DFT results

HISS predicts that the (110) surface of FeBi2F8 [C2/m] (11.5 Å film) has a net moment of 0.36 μB per atom.
HSE06 gives the Ni4Pt5 (001) surface [C2/m] (film 7.6 angstroms in thickness) a net moment of 0.73 μB per atom.
vdW-DF-cx predicts that rutile CrO2 [P42/mnm] has a net moment of 0.67 μB per atom. Experimentally, it has a saturation moment per atom of 0.677 μB.
HSE06 predicts that the β-FeBiO3 (100) surface [Pnma] (film 11.1 angstroms in thickness) (remark: not the ground state) has a net moment of 1.00 μB per atom.
vdW-DF2 gives CrLiCs2Br6 [P-3m1] a net moment of 0.30 μB per atom.
PBEsol gives the (010) surface of Cr2CoC [Pnma] (9.7 Å film) a net moment of 0.30 μB per atom.
HSE06 gives Ag2MnCr2S6 [C2/m] a net moment of 0.82 μB per atom.
PBEsol+U predicts that the CoCaF4 (001) surface [I41/a] (film 10.9 angstroms in thickness) has a net moment of 0.50 μB per atom.
BEEF-vdW predicts that ZnRuMnV [F-43m] (remark: doubtful) has a net moment of 0.49 μB per atom.
PBEsol predicts that the (110) surface of Hf2MnRh [P4/mmm] (11.2 Å film) has a net moment of 0.21 μB per atom.
LAK predicts that a sheet of CdI2-type VBr2 [P-3m1] (1 layer) (remark: not the ground state) has a net moment of 1.00 μB per atom.
HSE06 predicts that Gd2CuPtAl8Ge4 [C2/m] has a net moment of 0.89 μB per atom.
EV93 gives Tl3Eu [Pm-3m] a net moment of 1.79 μB per atom.
WC predicts that Ti3VO8 [Immm] has a net moment of 0.08 μB per atom.
PBEsol gives the Al4Cu2Co (11-20) surface [R-3m] (film 4.1 angstroms in thickness) a net moment of 0.19 μB per atom.
SOGGA gives the NiCoRu (100) surface [C2/m] (film 15.7 angstroms in thickness) a net moment of 0.55 μB per atom.
HSE06 predicts that the (010) surface of CoMnS3 [P21/m] (8.2 Å film) has a net moment of 0.72 μB per atom.
PBEsol predicts that the CrLuO4 (110) surface [I41/amd] (film 4.9 angstroms in thickness) has a net moment of 0.17 μB per atom.
optB88-vdW gives the PtIrBaO6 (11-20) surface [P312] (film 7.9 angstroms in thickness) a net moment of 0.09 μB per atom.
BEEF-vdW predicts that AlAgCu4Co2 [Pmm2] has a net moment of 0.25 μB per atom.
r2SCAN gives the FeAs4 (010) surface [C2/m] (film 11.2 angstroms in thickness) a net moment of 0.27 μB per atom.
r2SCAN predicts that the Pd3Co5 (11-20) surface [P3m1] (film 5.2 angstroms in thickness) has a net moment of 1.35 μB per atom.
HSE06 gives the hexagonal VCsCl3 (11-20) surface (film 14.4 angstroms in thickness) (remark: not the ground state) a net moment of 0.60 μB per atom.
r2SCAN gives Pt4Cr [I4/m] a net moment of 0.57 μB per atom.